Calculated properties

| Crystal | Space group | System | Theory | Result | measured |
|---|---|---|---|---|---|
| MgNi2Sb | Fm-3m | compare: mixture | RPBE against the same mixture | RPBE reaction energy for formation from the competing phases 82 meV/atom | - |
| tetragonal RbZnScF6 | P4/nmm | - | r²SCAN | modulus of rigidity 29 GPa; modulus of elasticity 78 GPa | - |
| Mn2OSe | I-42d | - | r²SCAN | lowest energy among non-FM spin configurations, referenced to FM -233 meV per magnetic atom | - |
| orthorhombic TiOF | Pmn21 | - | r²SCAN+U | density ρ 3.92 g/cc; energy relative to competing phases -15 meV/atom | TiOF (rutile, P42/mnm): density 4.22 g/cm³ (X-ray density, X-ray cell) |
| triclinic Mg(HF)2(BF4)2 | P-1 | - | r²SCAN+rVV10 | magnetic moment 0.00 Bohr magnetons per atom | - |
| trigonal KCdP7 | P321 | - | HSE06 | computed Eg 2.77 eV | - |
| tetragonal TiFeRuAl | P4/nmm | - | r²SCAN | magnetic moment 0.00 Bohr magnetons per atom | - |
| cubic NbMnCo2 | Fm-3m | - | r²SCAN | density ρ 8.32 g/cc; cohesive energy 5.01 eV atom⁻¹; total density of states (TDOS) at EF 0.482 per eV per atom | - |